DFT results

At the rev-vdW-DF2 level, HCOOH adsorbed on Mo(110) precovered with 2.9 (CH3)3CN per nm² (1.75 nm² cell) shows a shortest adsorbate-to-substrate O–Mo bond distance of 2.09 Å, a shortest adsorbate-to-substrate C–Mo bond distance of 2.41 Å, a longest intra-adsorbate O-C bond length of 1.47 Å, a length of the C–H bond in the adsorbed state of 1.10 Å and a length of the O–H bond in the adsorbed state of 0.98 Å.